[LAK ΔSCF on r²SCAN geometries] InGaZnO4 with an amorphous structure, Ga atom (neighbours O at 1.82, 1.83, 1.87 and 1.89 Å; nearest metal Ga at 2.97 Å), quenched sample no. 4, free of defects (remark: not checked against measurements; a learned potential made the glass): core-level Ga 2p binding-energy shift (relative to its element's mean in the defect-free film) = -0.09 eV